Crystal & Method & Remark & Static dielectric constant \\
\hline
non-crystalline Hf₀.₄₁Zr₀.₃Ba₀.₁₇Al₀.₁₂O₁.₁₈N₀.₃₉₃ & DFT-r2SCAN & a learned potential made the glass & 20.2 \\
non-crystalline 39.9La₂O₃–33.6ZrO₂–26.6SiO₂ (mol%) & DFT-r2SCAN & a learned potential made the glass & 20.8 \\
non-crystalline 28.2In₂O₃–38.5ZnO–25.6HfO₂–7.7SnO₂ (mol%) & DFT-r2SCAN & a learned potential made the glass & 15.5 \\
non-crystalline 80SnO₂–12SiO₂–8ZnO (mol%) & DFT-r2SCAN & a learned potential made the glass & 13.7 \\
amorphous Si37As28Sb5Se30 & DFT-r2SCAN & a learned potential made the glass & 10.9 \\
non-crystalline Ge₂₇As₁₅Se₅₈ & DFT-r2SCAN & a learned potential made the glass & 9.63 \\
non-crystalline As₁₁Ge₁₁Se₇₈ & DFT-r2SCAN & a learned potential made the glass & 8.24 \\
non-crystalline Sb₁₀Se₆₈Te₂₂ & DFT-r2SCAN & a learned potential made the glass & 19.3 \\